Formula; Space group; Functional; Result
Ca2ZnPuO6; P2_1/c; r2SCAN+U; "oxygen 2p occupation number per atom 4.9; normalized first moment of the occupied O 2p projected density of states about the VBM -2.69 eV"
AgMnOTe; P4/nmm; r2SCAN; "silver 4d occupation number per atom 9.8; occupied Ag 4d band centre relative to EF -4.29 eV; manganese 3d occupation number per atom 5.1; occupied Mn 3d band centre relative to EF -3.42 eV; oxygen 2p occupation number per atom 5.2; occupied O 2p band centre relative to EF -5.12 eV"
Ti2TeS3; Pm; r2SCAN+rVV10; "titanium 3d occupation number per atom 2.7; occupied Ti 3d band centre relative to EF -3.31 eV; tellurium 5s occupation number per atom 1.9; occupied Te 5s band centre relative to EF -11.13 eV; tellurium 5p occupation number per atom 4.2; occupied Te 5p band centre relative to EF -2.61 eV"
C14H13BrHgI2N4; P-1; r2SCAN+rVV10; "mercury 5d occupation number per atom 9.9; normalized first moment of the occupied Hg 5d projected density of states about the VBM -5.49 eV; carbon 2p occupation number per atom 2.7; normalized first moment of the occupied C 2p projected density of states about the VBM -4.98 eV; nitrogen 2p occupation number per atom 3.4; normalized first moment of the occupied N 2p projected density of states about the VBM -4.83 eV"